compound  symmetry  system  theory  remark  result
NiAg4Al5  P3m1  -2% isotropic strain within the (0001) plane  r²SCAN  -  volume 15.3 Å^3/atom
ScNaSnS4  Imma  -  r²SCAN  -  volume 23.4 Å^3/atom
Au4Sn3Sb  I4/mmm  -  r²SCAN  -  density of electronic states g(E) within roughly 0.2 eV on either side of the Fermi level 0.426 states/eV per atom
NiAu2In2  P-3m1  -  PET-OMat-S (machine-learned potential)  -  C11 97.21 GPa; C12 99.14 GPa; C13 58.62 GPa; C33 122.3 GPa; C44 21.99 GPa
Al4B3P7  Imm2  -  SCAN  doubtful: it includes the strain energy of another functional's geometry  E_f -0.42 eV/atom
ordered Ta0.5Nb0.5N  P-3m1  -  LDA  doubtful: it includes the strain energy of another functional's geometry  E_f -1.39 eV/atom
SnSe  Pm-3m  with the lattice vectors of SnTe  optPBE-vdW  -  density of electronic states g(E) within roughly 0.2 eV on either side of the Fermi level 0.526 states/eV per atom; mean carrier speed at the Fermi energy 3.990 10⁵ m/s
NiCoSi4  R-3m  with the lattice vectors of IrCoSi4  r²SCAN  -  avg. NN distance rNN 2.352 Å; mean bond length between the Ni site and its 8 nearest neighbours 2.402 Å
KNa2Au3AsP  Cm  Cm order  PET-OMat-S (machine-learned potential)  -  bulk modulus 28 GPa
Ni2VPO7  Cm  spins parallel  GGA-PBEsol  -  volume 10.8 Å^3/atom
PuTl3  Pm-3m  +3% isotropic strain within the (111) plane  GGA-PBEsol  -  density of electronic states g(E) within roughly 0.4 eV on either side of the Fermi level 1.867 states/eV per atom; highest spin magnetic moment among all atomic sites 5.385 Bohr magnetons; avg. in-plane stress (+ = tension) 2.861 GPa
Sr4CaZn  P4/mmm  biaxially strained by -3.6% in the (001) plane, cell otherwise fixed  r2SCAN+SOC  -  density of electronic states g(E) within roughly 0.2 eV on either side of the Fermi level 1.107 states/eV per atom; strain-induced change in total energy 13.89 meV/atom; avg. in-plane stress (+ = tension) -1.525 GPa
pyrite-type SiN2  -  -  GGA-PBEsol  -  computed bandgap energy 5.09 eV
beta-O  R-3m  +2% biaxial strain in the (0001) plane  SevenNet-0+D3(BJ) (machine-learned potential)  doubtful: it relaxed to a cell whose proportions differ from the given one's by over 8%  strain-induced change in total energy 1.372 meV/atom; avg. in-plane stress (+ = tension) 0.555 GPa
NbB  Pnma  -  LDA  -  density of electronic states g(E) within roughly 0.4 eV on either side of the Fermi level 0.239 states/eV per atom
C22H12S2  P21  +4.5% shear strain between [010] and [100]  evGW0@r2SCAN  doubtful: the cells may differ in a second way, such as a distortion that only some of them made, so their differences needn't come from the stated change  computed direct band gap 3.021 eV
GeGaPSe  P3m1  -  PET-OMat-S+D3(BJ) (machine-learned potential)  -  lowest Γ-point phonon frequency excluding acoustic modes (imaginary reported as negative) 59.27 1/cm
Mo2CrTaN4  P-3m1  -  r²SCAN  -  computed bandgap energy 0.00 eV
MnCo2Fe8  C2/m  -  GGA-PBEsol  -  volume 10.9 Å^3/atom
SrMgSi  Pnma  [100] axis strained uniaxially by -1%  HSE  -  cell length a 7.725 Å; unit cell dimension b 4.589 Å; lattice constant c 8.493 Å; density ρ 3.088 g/cm3; avg. NN distance rNN 2.936 Å; shortest Mg–X distance (X in the first shell) 2.787 Å
Fe2PtCo2Ni2  C2/m  -  MACE-MPA-0 (machine-learned potential)  -  GH 85.58 GPa; Hill Young's modulus EH 224.2 GPa; Poisson's ratio from the Hill-averaged bulk and shear moduli 0.310; polycrystalline P-wave velocity 5.402 km/s; polycrystalline transverse sound velocity 2.834 km/s; Debye temperature (elastic) 411.4 K
Pb4Zr3TiO12  P4/mmm  under an applied pressure of 2 GPa  HSE  -  computed bandgap energy 2.97 eV
IrPt2AgO6  R3  -  GGA-PBEsol  -  computed bandgap energy 0.00 eV
Fe4Co3  I4/mmm  -  r²SCAN  doubtful: it includes the strain energy of another functional's geometry  E_f -0.19 eV/atom
Zr2CdAl  P4/mmm  with the lattice vectors of Zr2ZnAl  HSE  -  density of electronic states g(E) within roughly 0.2 eV on either side of the Fermi level 0.598 states/eV per atom; mean carrier speed at the Fermi energy 5.060 10⁵ m/s
Ca2MoO5  C2  -0.75% isotropic strain within the (001) plane  GGA-PBEsol  -  volume 14.6 Å^3/atom
ScGe2BiTe5  R3m  -  rev-vdW-DF2  -  density of electronic states g(E) within roughly 0.2 eV on either side of the Fermi level 0.141 states/eV per atom
LiAlS2  I-42d  -  GGA-PBEsol  -  density ρ 2.059 g/cm3; avg. NN distance rNN 2.306 Å; cell length a 5.585 Å; lattice constant c 10.14 Å; mean bond length between the Li site and its 4 nearest neighbours 2.435 Å
Ba2CdF6  I4/mmm  -  r²SCAN  -  E_f -3.56 eV/atom
MgAgAlTe3  Cm  -  LDA  -  CBM effective mass 0.11 m₀
Ta2Nb3Pd  Cmmm  -  r²SCAN  -  density ρ 11.85 g/cm3; avg. NN distance rNN 2.792 Å; cell length a 4.662 Å; unit cell dimension b 13.51 Å; lattice constant c 3.324 Å; mean bond length between the Pd site and its 14 nearest neighbours 3.015 Å
Sc2Ag2Cu2InSn  P-4m2  -  r2SCAN+SOC  -  density of electronic states g(E) within roughly 0.2 eV on either side of the Fermi level 0.224 states/eV per atom